First-principles data

1. tetragonal CaMgGa$_2$Al(100) (I-4m2), film thickness 4.2 Å: MS0 (remark: doubtful) work function 3.29 eV
2. hexagonal Cr$_2$WMoN$_4$(11-20) (P-6m2), film thickness 7.0 Å: r2SCAN (remark: doubtful: the cells may be in different spin or electronic states, so their differences needn't come from the stated change) work function 4.40 eV
3. hexagonal Ti$_6$SnSb$_2$(10-10) (P-62m), film thickness 12.4 Å: HSE06 work function 3.79 eV
4. Ba$_4$InO, (001) slab, ~9 Å thick, indexed on the ordered crystal's axes, outermost Ba replaced by Pb: HSEsol work function 2.37 eV
5. monoclinic Ca$_2$Ir$_2$InSn$_3$(010) (Cm), film thickness 8.7 Å: LDA work function 3.80 eV
6. tetragonal Hf$_5$Ru$_4$Co(110) (P4/mmm), film thickness 4.5 Å: r2SCAN work function 4.17 eV
7. orthorhombic CaYPt$_2$(010) (Amm2), film thickness 9.6 Å: r2SCAN work function 3.44 eV
8. hexagonal Sc$_2$HfZn$_6$(10-10) (P6/mmm), film thickness 6.4 Å: optB88-vdW work function 4.29 eV